{"compound": "CdCo2Si", "space_group": "Cmmm, #65", "method": "DFT-PBEsol", "remark": "doubtful: it relaxed to a cell whose proportions differ from the given one's by over 8%", "density of states N(E) averaged over approximately EF ± 0.4 eV [states/eV per atom]": 0.694, "VRH shear modulus G [GPa]": 88.88, "Young's modulus (Voigt–Reuss–Hill average) [GPa]": 228.9, "C11 [GPa]": 327.9, "C12 [GPa]": 112.3, "C13 [GPa]": 121.9}
{"compound": "Ta2RhC", "space_group": "R-3m", "method": "DFT-r2SCAN", "lattice parameter a [Å]": 3.066, "unit cell dimension c [Å]": 20.36}
{"compound": "Se2SnTa", "space_group": "P-6m2, #187", "method": "r2SCAN-L", "computed band-gap energy [eV]": 0.0}
{"compound": "(100)-oriented LiSSb surface", "space_group": "P21/m, #11", "system": "8.8 Å slab", "method": "HSEsol", "computed band-gap energy [eV]": 1.0}